{"compound": "adlayer of Cp on N-terminated ε-TaN(10-11)", "system": "periodic surface cell of 1.96 square nanometres", "method": "optB88-vdW//rev-vdW-DF2", "remark": "not checked against measurements; a forced packing, past saturation", "adsorbate formation energy averaged over the layer, 4.1 nm⁻², with chemical potentials set by CH4(g) and H2(g) [eV]": 4.54}
{"compound": "Co(PF3)3/CoSi2(111) (Si-terminated)", "method": "rev-vdW-DF2", "shortest bond from adsorbate Co to surface Co [Å]": 2.60, "shortest Co–Si bond length between adsorbate and surface [Å]": 2.65, "intramolecular Co–P bond length of the adsorbed species [Å]": 2.10, "intramolecular F–P bond length of the adsorbed species [Å]": 1.58}
{"compound": "step in which adsorbed WHCl4 and adsorbed H react to give adsorbed WCl4 and adsorbed H2 on W(110)", "method": "RPBE//rev-vdW-DF2", "remark": "this method puts whole depositions too far uphill", "energy of reaction with all species adsorbed separately [eV]": 0.94}
{"compound": "LiMgPdSn intermetallic", "space_group": "F-43m", "method": "PBEsol + Boltzmann transport with electron-phonon scattering", "remark": "the same calculation in r2SCAN missed its lab check", "electron-phonon resistivity ρe-ph at T = 295 K [μΩ-cm]": 7.96, "electron mean free path at 295 K, ρλ/ρph [nm]": 14.9}
{"compound": "reaction CrH2(g) → CrH(g) + H(g)", "method": "CCSD(T)//ωB97X-D3(BJ)", "remark": "not checked against measurements", "bond cleavage energy at 0 K [eV]": 2.14}
{"compound": "amorphous mixed oxide of indium, gallium and zinc in the atomic proportions 2:1:2", "system": "Ga atom (neighbours O at 1.88, 1.88 and 1.90 Å; H at 1.57 Å; nearest metal In at 2.98 Å; 1.57 Å from the defect) at an O vacancy holding one H (charge +1; as H on metal; the missing O was bonded to 3 In and 1 Ga; nearest metals Ga at 1.8 Å, In at 2.4 Å, In at 2.5 Å, In at 2.5 Å and Ga at 3.6 Å)", "method": "r2SCAN", "remark": "not checked against measurements; a learned potential made the glass; without the cell's charged background, about 0.2 eV higher per unit of positive charge; with the core hole its sign may differ", "ΔEB(Ga 1s, initial state) with respect to the pristine-film Ga average [eV]": 0.53, "initial-state Ga 1s core-level binding energy shift relative to the same atom in the defect-free structure [eV]": 0.27}
{"compound": "aqueous cleavage of the Si-C bond of Si(OH)3-CH2SiH3 (a cluster model of SiC or SiCO) by water (helped by ethylenediamine)", "system": "3 additional explicit waters, etchant concentration 1 mol/L, associative mechanism, alternative to the lowest-energy path located", "method": "r2SCAN-D4/SMD//B3LYP-D4", "remark": "this method missed its lab check", "activation free energy at 25 °C (largest rise from the reactants or any earlier minimum) [kJ mol⁻¹]": 124.7}
{"compound": "neutral Br atom interacting with a neutral W atom in vacuum", "system": "head-on impact, CM-frame energies, lowest electronic state obtained", "method": "scalar-relativistic CCSD(T)", "remark": "not checked against measurements; lacks spin-orbit coupling, which matters here", "r_min(E = 1 eV) [Å]": 1.866, "r_min(E = 3 eV) [Å]": 1.794, "r_min(E = 10 eV) [Å]": 1.641, "r_min(E = 30 eV) [Å]": 1.434, "r_min(E = 100 eV) [Å]": 1.167}
{"compound": "gaseous W(CO)2⁺", "system": "quartet, cation of: dicarbonyltungsten", "method": "ωB97M-V//ωB97X-D3(BJ)", "remark": "a ground state's spin is unsure", "sextet–quartet electronic energy gap, E(sextet) − E(quartet) [eV]": 0.06}
{"compound": "reaction Ni(dmap)* → Ni* + dmap* on Al/Ni-terminated NiAl(110)", "system": "dmap: 1-dimethylamino-2-propoxide", "method": "r2SCAN+rVV10//rev-vdW-DF2", "remark": "this method puts whole depositions too far uphill", "energy of reaction with all species adsorbed separately [eV]": 0.64}
{"compound": "(001) silicon with a Si4O5N2 overlayer", "system": "Si dangling bond (backed by three Si, a model of the Pb1 centre) with added O near the interface, at a depth of 1.1 Å in the Si from interface 2", "method": "HISS", "remark": "one site in one model; the site was built around H, so may be tight; a lower structure may be missing; the passivant also bonds to other atoms; not checked against measurements", "ΔE_rxn for passivation (ref. molecular O2, EF at Si midgap, neg. = exothermic) [eV]": -2.64, "passivation reaction energy (negative if exothermic) from H2O, releasing H2 (Fermi level at mid-gap of Si) [eV]": 0.12}
{"compound": "B at the Σ9 (221)[1-10] symmetric tilt grain boundary in fcc Ir", "system": "one solute atom per 0.89 nm²", "method": "RPBE", "remark": "only its sign in r2SCAN was checked against measurements", "Rice-Wang strengthening energy per solute atom (positive = strengthening, negative = embrittling), solute in its most stable site on either fracture surface [eV]": 0.09}
{"compound": "reaction TiCp2* → Ti(Cp)* + (Cp)* on Si-terminated C54-TiSi2(111)", "method": "harmonic transition-state theory on RPBE//rev-vdW-DF2", "remark": "DFT didn't follow the whole path", "base-10 logarithm of the forward reaction rate constant in s⁻¹ at 200 °C": -0.4, "base-10 logarithm of the forward reaction rate constant in s⁻¹ at 300 °C": 1.8, "base-10 logarithm of the forward reaction rate constant in s⁻¹ at 400 °C": 3.4}
{"compound": "4H-CSi", "system": "(Sc_{Si}–Si_{C}) defect complex, 4H polytype, charge 0, C3v symmetry, local vibrational mode: the only one, 2-fold degenerate, in a phonon gap", "method": "RPBE at r2SCAN's lattice", "remark": "its lab check passed, but had no case like this", "ν_harm [cm-1]": 635}
{"compound": "amorphous mixed oxide of indium, gallium and zinc in the atomic proportions 1:3:6", "system": "O atom (bonded to 1 In and 2 Zn; 2.22 Å from the defect) at interstitial H (charge +1; as a hydroxyl; nearest metals Zn at 2.5 Å, In at 2.5 Å, Zn at 2.8 Å, In at 2.8 Å and Zn at 2.8 Å)", "method": "r2SCAN", "remark": "such values missed their lab check; a learned potential made the glass; the sign means little, as η is near 1", "¹⁷O QCC (C_Q) [MHz]": -3.69, "asymmetry parameter of the nuclear quadrupole interaction": 0.95}
{"compound": "amorphous SiO2 with 4.1 OH/nm²", "system": "reaction O-H* + Ru(tmm)(CO)3 → O-Ru(CO)3(tmm·H)* (Ru(tmm)(CO)3 = tricarbonyl(trimethylenemethane)ruthenium) at a full inhibitor layer of butylphosphonic acid (bound by BuPO3H2 + OH* → PC4H10O3* + H2O; 3.4 per nm²), lateral cell area 1.45 nm², under 10 Pa of gas", "method": "transition-state theory on rev-vdW-DF2//r2SCAN+rVV10", "remark": "not checked against measurements; a structure isn't fully relaxed; from a constrained structure, not a true saddle; one patch of a glass that a learned potential made; the slab has a lower form; with estimated vibrations", "log k (base 10, k in s⁻¹) for the surface reaction from the adsorbed state at 250 °C": -23.0}